DFT results

formula; case; functional; remark; result
a-InGaZnO4 (low density, 5.53 g/cc); "O atom (neighbours Ga at 1.80 Å (which has 4 O), Zn at 1.91 Å (4 O), Zn at 2.01 Å (4 O), Zn at 2.33 Å (4 O); 2.69 Å from the defect) at interstitial H (charge -1; as H on metal; nearest metals Zn at 1.7 Å, Zn at 1.9 Å, Zn at 2.1 Å, Ga at 2.7 Å and Zn at 2.7 Å)"; DFT-r2SCAN; "such values missed their lab check; a learned potential made the glass; usually not the lowest form at this charge; the sign means little, as η is near 1"; "NQCC C_Q for ¹⁷O -3.69 MHz; electric field gradient asymmetry parameter 0.95"
amorphous In-Ga-Zn oxide (In:Ga:Zn = 1:3:2); "O atom (bonded to 3 Ga; 3.86 Å from the defect) at interstitial H (charge +1; as a hydroxyl; nearest metals Ga at 2.3 Å, Zn at 2.7 Å, In at 2.7 Å, Ga at 2.9 Å and In at 2.9 Å)"; HSE06 on r2SCAN geometries; "such values missed their lab check; a learned potential made the glass"; NQCC C_Q for ¹⁷O 6.70 MHz
amorphous multicomponent oxide with In, Ga and Zn cations in a mole ratio of 5:1:3; O atom (bonded to 2 In, 1 Ga and 1 Zn at 1.89 to 2.12 Å), defect-free, quenched sample 3; LAK on r2SCAN geometries; "such values missed their lab check; a learned potential made the glass; the sign means little, as η is near 1"; NQCC C_Q for ¹⁷O -2.42 MHz
amorphous multicomponent oxide with In, Ga and Zn cations in a mole ratio of 2:1:3; "O atom (bonded to 2 In and 2 Zn; 2.92 Å from the defect) at an O vacancy (charge 0; the missing O was bonded to 2 In and 2 Zn; nearest metals Zn at 1.6 Å, In at 1.7 Å, In at 2.4 Å, Zn at 2.4 Å and Zn at 3.7 Å)"; HSE06 on r2SCAN geometries; "such values missed their lab check; a learned potential made the glass"; NQCC C_Q for ¹⁷O -3.47 MHz